Calculated properties

Formula; Space group; Case; Theory; Remark; Result; experiment
cubic HfSrO₃; -; -; PBEsol; -; "cell length a 4.096 angstrom; ρ 7.591 g/cm³; average nearest-neighbor distance 2.218 angstrom"; "a = 4.08 Å (perovskite, cubic perovskite cell); HfSrO3 (perovskite): density 7.74 g/cm³ (from unit-cell volume)"
In₅GaPBi₅; Pmm2; -; PBE+D3(BJ); -; volume per atom 27.7 Å^3/atom; -
Nb₂O₅; Cmmm; -; LDA; doubtful: it includes the strain energy of another functional's geometry; formation enthalpy -3.00 eV/atom; Nb2O5 (phase not stated): formation enthalpy -1940 kJ/mol (298 K)
SbBN₂; C2/m; -; rVV10; -; "ρ 4.736 g/cm³; average nearest-neighbor distance 1.627 angstrom; cell length a 16.00 angstrom; cell length b 2.857 angstrom; length of lattice vector c 5.000 angstrom; conventional-cell β 99.80 degrees"; -
Zr₃HfO₈; Amm2; +3% biaxial strain in the (001) plane; PBEsol; -; "strain energy 33.14 meV atom⁻¹; average in-plane stress (tensile positive) 15.73 GPa"; -
InSc₃N₄; C2/m; at 4.5 GPa; PBE; -; "largest Sc–ligand distance in the first coordination shell 2.278 angstrom; ΔV/V -2.253 %"; -
InAuO₂; P6₃/mmc; -2.4% uniaxial strain along [11-20]; LDA; -; calculated electronic band gap 0.00 eV; -
GaInSeTe; Fmmm; -; MACE-MPA-0 (machine-learned potential); -; volume per atom 29.6 Å^3/atom; -